DFT results

compound	system	functional	remark	reaction energy E_r for occupying the vacant O site from ½Cl2 (charge state going from 0 to +1, electron chemical potential at the CBM, negative if downhill) [eV]	reaction energy E_r for occupying the vacant O site from ½Cl2 (charge state going from +2 to +1, electron chemical potential at the CBM, negative if downhill) [eV]
one Cl atom replacing one O atom in a-InGaZnO4	on O site, pre-defect bond distances to Ga/Zn/In = 1.86/1.97/2.21 Å	DFT (r2SCAN)	a learned potential made the glass; not checked against measurements; one site in one model	-2.12	-1.92